Simulation summary

formula & space group & system & method & result \\
\hline
cesium bismuth fluoride (Cs2BiF6) & Fm-3m, No. 225 & - & r2SCAN meta-GGA & shear modulus (Hill average) 4.84 GPa; Young's modulus (Hill average) 13.05 GPa; elastic constant C11 20.58 GPa; elastic constant C12 11.25 GPa; elastic constant C44 4.96 GPa; Poisson's ratio (Hill average) 0.348 \\
C46H44N6S2 & P-1 & - & r2SCAN+D3(BJ) & shear modulus (Hill average) 3.55 GPa; Young's modulus (Hill average) 9.70 GPa; Poisson's ratio (Hill average) 0.365 \\
scandium manganese titanium oxide (Sc2MnTiO6) & R3, No. 146 & - & PET-OMat-S (machine-learned potential) & shear modulus (Hill average) 68.08 GPa; Young's modulus (Hill average) 178.4 GPa; elastic constant C11 278.9 GPa; elastic constant C12 139.2 GPa; elastic constant C13 95.02 GPa; elastic constant C33 218.1 GPa \\
Zr2FeIn & P4/mmm & - & PET-OMat-S (machine-learned potential) & shear modulus (Hill average) 26.33 GPa; Young's modulus (Hill average) 72.81 GPa; elastic constant C11 163.1 GPa; elastic constant C12 73.94 GPa; elastic constant C13 75.37 GPa; elastic constant C33 156.9 GPa \\
ordered CdSe0.25Te0.75 & P3m1, No. 156 & lattice parameters set to Cd4STe3 values & r2SCAN meta-GGA & shear modulus (Hill average) 13.24 GPa; Young's modulus (Hill average) 36.37 GPa; elastic constant C11 66.33 GPa; elastic constant C12 41.32 GPa; elastic constant C13 34.62 GPa \\
ordered CaZnGe0.5Sn0.5 & P-6m2, No. 187 & - & PET-OMat-S (machine-learned potential) & shear modulus (Hill average) 35.41 GPa; Young's modulus (Hill average) 84.11 GPa; elastic constant C11 121.2 GPa; elastic constant C12 30.34 GPa; elastic constant C13 22.64 GPa; elastic constant C33 49.50 GPa \\
Ba4SbTe2Cl & I4/mmm, No. 139 & - & PET-MAD-S 1.6+D3(BJ) (machine-learned potential) & shear modulus (Hill average) 18.42 GPa; Young's modulus (Hill average) 45.63 GPa; elastic constant C11 78.11 GPa; elastic constant C12 8.13 GPa; elastic constant C13 7.64 GPa; elastic constant C33 60.52 GPa \\
SrPdNiBiSb & P4/nmm & - & PET-OMat-S (machine-learned potential) & shear modulus (Hill average) 17.80 GPa; Young's modulus (Hill average) 49.10 GPa; elastic constant C11 103.5 GPa; elastic constant C12 44.09 GPa; elastic constant C13 53.07 GPa; elastic constant C33 103.4 GPa \\
lanthanum gold scandium oxide (LaAu2ScO4) & C2/m, No. 12 & - & SevenNet-l3i5 (machine-learned potential) & shear modulus (Hill average) 25.29 GPa; Young's modulus (Hill average) 70.32 GPa; Poisson's ratio (Hill average) 0.390; longitudinal speed of sound in a polycrystal 4.226 km/s; transverse speed of sound in a polycrystal 1.794 km/s; elastic Debye temperature 235.1 K \\
ordered MgS0.2Se0.8 & Immm, No. 71 & - & MACE-MPA-0 (machine-learned potential) & shear modulus (Hill average) 43.03 GPa; Young's modulus (Hill average) 105.2 GPa; Poisson's ratio (Hill average) 0.223; longitudinal speed of sound in a polycrystal 5.590 km/s; transverse speed of sound in a polycrystal 3.339 km/s; elastic Debye temperature 404.0 K \\
tungsten lead oxide (WPbO4) & P2_13, No. 198 & - & PET-OMat-S (machine-learned potential) & shear modulus (Hill average) 17.37 GPa; Young's modulus (Hill average) 42.80 GPa; elastic constant C11 51.93 GPa; elastic constant C12 13.97 GPa; elastic constant C44 16.37 GPa; Poisson's ratio (Hill average) 0.232 \\
ordered Rb0.25Li0.75TaO3 & Im-3, No. 204 & - & SevenNet-l3i5 (machine-learned potential) & shear modulus (Hill average) 99.25 GPa; Young's modulus (Hill average) 233.5 GPa; elastic constant C11 316.0 GPa; elastic constant C12 22.19 GPa; elastic constant C44 75.98 GPa; Poisson's ratio (Hill average) 0.176 \\